Computed values

MgNi3Cu2 (R3m), (11-26) surface by r2SCAN meta-GGA -> specific surface energy 1.83 J m-2
Co3IrSi2P2 (P21), (210) surface, no spin by r2SCAN meta-GGA -> specific surface energy 1.82 J m-2
SrYCu4 (C2/m), (001) surface by r2SCAN meta-GGA -> specific surface energy 0.48 J m-2
BiBO3(10-10) surface (R-3, no. 148) by r2SCAN meta-GGA -> specific surface energy 0.18 J m-2
YBiSc2(BO3)4 (R-3), (01-18) surface by r2SCAN meta-GGA -> specific surface energy 0.77 J m-2
AuTaTiN(10-10) surface (P63mc, no. 186) by r2SCAN meta-GGA -> specific surface energy 1.74 J m-2
RbNaNi2Ir2AlSi3 (P4mm), (001) surface, no spin by r2SCAN+rVV10 -> specific surface energy 0.20 J m-2
Ga2TaSi(110) surface (Cmmm, no. 65) by DFT (PBEsol) (remark: perhaps lowered by a distortion) -> specific surface energy 0.70 J m-2
Pd2GeSi (Pmc21), (110) surface by r2SCAN meta-GGA -> specific surface energy 1.05 J m-2
Ba4Mn3Hf(PO4)8 (C2/m), (100) surface by r2SCAN+U -> specific surface energy 0.95 J m-2
Cs2Na2SnSi11As8P4 (Pm), (001) surface by r2SCAN meta-GGA -> specific surface energy 0.26 J m-2
NiPd5 (P4/mmm), (001) surface by r2SCAN meta-GGA -> specific surface energy 1.72 J m-2
CoTh(001) surface (I41/amd, no. 141), no spin by r2SCAN+rVV10 -> specific surface energy 1.20 J m-2
Ga2Te3 (I-4), (101) surface by r2SCAN+rVV10 (remark: may be polar) -> specific surface energy 0.42 J m-2
Mg23Sb2Se15S8(100) surface (P1, no. 1) by r2SCAN meta-GGA (remark: may be polar) -> specific surface energy 0.68 J m-2
BiICl4(041) surface (C2/c, no. 15) by r2SCAN+D4 -> specific surface energy 0.13 J m-2